With r²SCAN+rVV10, we obtain for ZrBe₅ [P6/mmm] a magnetization M of 0.00 μB/atom.
Calculations on Y2SnSi2 [P4/mbm] with DFT (r2SCAN) yield a magnetization M of 0.00 μB/atom.
With DFT (r2SCAN), we obtain for Pb2GaF7 [Fm-3m] a magnetization M of 0.00 μB/atom.
With DFT (r2SCAN), we obtain for Ru₃OsB₈ [Pmm2] a magnetization M of 0.00 μB/atom.
With DFT-PBEsol, we obtain for CsKLiGaF₆ [F4̄3m] a magnetization M of 0.00 μB/atom.
With r²SCAN+rVV10, we obtain for SmOBr [P4/nmm] (remark: 4f moments left out) a magnetization M of 0.00 μB/atom.
With r²SCAN+rVV10, we obtain for Li₂Ca₂S₃ [R3̄m] a magnetization M of 0.00 μB/atom.
Calculations on ScTiTaO₆ [C2/m] with DFT (r2SCAN) yield a magnetization M of 0.00 μB/atom.
With DFT (r2SCAN), we obtain for Li2AlF5 [C2/m] a magnetization M of 0.00 μB/atom.
Calculations on LiCrS₂ [R3m] with DFT (r2SCAN) yield a magnetization M of 0.00 μB/atom.
Calculations on Y₅Ru₂ [C2/c] with DFT (r2SCAN) yield a magnetization M of 0.00 μB/atom.
With rev-vdW-DF2, we obtain for ordered Hg₀.₅Cd₀.₅I₂ [P4̄m2] a magnetization M of 0.00 μB/atom.